Calculated properties

Mg2TaS3 in P-3m1 was studied in r2SCAN meta-GGA, where its E_form equals -1.16 eV per atom.